At the DLPNO-CCSD(T)/CBS//B3LYP-D4 plus ωB97M-V/SMD solvation with no outer waters level, the aqueous equilibrium [Ge(C2O4)(OH)3(H2O)]⁻ + C2H2O4 ⇌ [Ge(C2O4)2(OH)(H2O)]⁻ + 2 H2O (ligand, in any protonation state: oxalate) (remark: not checked against measurements, and ωB97M-V/SMD's mean absolute error on binding constants is 9.3 log units) shows a base-10 logarithm of the equilibrium constant at 25 °C of 9.4. At the LC-ωPBE-D3(BJ)/SMD//B3LYP-D4 with no outer waters level, the aqueous equilibrium [MoO(OH)3(H2O)] + H3PO4 ⇌ [MoO(H2PO4)(OH)2(H2O)2] (ligand, in any protonation state: phosphate) (remark: not checked against measurements, and ωB97M-V/SMD's mean absolute error on binding constants is 9.3 log units) shows a base-10 logarithm of the equilibrium constant at 25 °C of 5.5.